Computed values

With DFT-LDA, we obtain for strontium hexafluorogermanate (SrGeF6) (space group R-3m) (remark: doubtful: it includes the strain energy of another functional's geometry) a formation energy per atom of -3.34 eV per atom. Calculations on a 2D sheet of Ga3Se4Te2Tl3 with rSCAN (remark: doubtful) yield a valence band maximum below the vacuum level of 5.37 eV. With DFT (PBEsol), we obtain for Ba2UMnS6 (space group Fm-3m) (+1.5% uniaxial strain along [110], other dimensions held) an average nearest-neighbor distance of 2.637 Å, a smallest first-neighbour distance of uranium of 2.518 Å and a distance from U to its farthest first-shell neighbor of 2.528 Å. With r2SCAN meta-GGA, we obtain for Ge2Pd7V (space group I4/mmm) a cell volume per atom of 15.7 Å³/atom. Calculations on BaGa2GeO6 (space group R3) (R3 ordered phase, 33% dissimilar pairs) with LAK yield a computed bandgap energy of 1.68 eV. With vdW-DF3-opt1, we obtain for Ca3Cu7MgZn (space group R-3m) (R-3m ordered phase, 100% dissimilar pairs) (remark: doubtful: it includes the strain energy of another functional's geometry) a formation energy per atom of -0.15 eV per atom. With r2SCAN meta-GGA, we obtain for NbNi2Ag3Al2 (space group P3m1) a N(E) within ~0.2 eV of EF of 0.483 states/eV per atom. Calculations on AlInTe2 (space group I-42d) with HSE06 hybrid DFT yield a lattice constant a of 7.795 Å, a unit-cell parameter c of 9.018 Å, a ρ_calc of 4.812 g/cm³ and an average nearest-neighbor distance of 2.817 Å.